Co₂IrPd₂Si₅ (P4mm, No. 99); PET-OMat-S (machine-learned potential); formation energy -0.30 eV per atom
CrVO4 (I41md); DFT-PBE; lattice constant a 6.441 Å; lattice constant c 5.740 Å; density 4.656 g/cm³; mean distance to the nearest neighbour 1.874 Å; shortest distance from V to its first shell of neighbours 1.832 Å; longest distance from V to its first shell of neighbours 1.982 Å
Li₂OsFeN₆ (R-3, No. 148); r²SCAN+rVV10; net magnetic moment 0.00 μB per atom
Mg₂Zn₃O₅ (R3m, No. 160), (10-10) biaxial strain, ε = -1%; DFT-PBEsol; energy relative to the unstrained cell 1.512 meV/atom; mean in-plane stress, positive in tension -1.887 GPa
HgZnS2 (P3m1), +3% uniaxial strain along [11-20]; DFT-PBEsol; energy relative to the unstrained cell 3.404 meV/atom; uniaxial stress, positive in tension 1.676 GPa
Hf₂TaTiO₈ (Pmm2, No. 25); DFT-r2SCAN (remark: doubtful); density of states within about 0.4 eV of the Fermi level 0.230 states/eV per atom; spin polarisation near the Fermi level 78.27 %
Si2GeC (P3m1); r²SCAN+SOC; formation energy 0.35 eV per atom
InGa₂N₃ (P3m1, No. 156), -1.2% [1-100] uniaxial strain; HSE06@PBE; theoretical smallest direct gap 1.502 eV
AlB3N4 (Pmm2), at 1.5 GPa; PBE+D3(BJ); lowest optical phonon at the zone centre (negative if imaginary) -227.4 cm⁻¹
Hf3ZrCN3 (Amm2); PET-OMAD-S (machine-learned potential); volume 11.7 Å³ per atom
TiGeO₄ (Pmn2₁, No. 31); DFT-PBEsol; volume 9.9 Å³ per atom
In₂AlNAs₂ (I-4m2, No. 119); DFT-PBE (remark: without LO-TO splitting); highest zone-center phonon frequency 406 cm⁻¹
C15 Be₂Ta, at 9 GPa; SevenNet-l3i5 (machine-learned potential); volume 11.1 Å³ per atom
BN (P-6m2, No. 187), (0001) biaxial strain, ε = -1%; DFT (LDA); lowest optical phonon at the zone centre (negative if imaginary) 43.28 cm⁻¹
MgZn₅O₆ (P-4m2, No. 115), +0.75% [100] uniaxial strain; DFT-PBE; energy relative to the unstrained cell 0.246 meV/atom; uniaxial stress, positive in tension 0.928 GPa
PdPt₄Ni₃ (P4mm, No. 99); EAM (force field) (remark: without LO-TO splitting); highest zone-center phonon frequency 246 cm⁻¹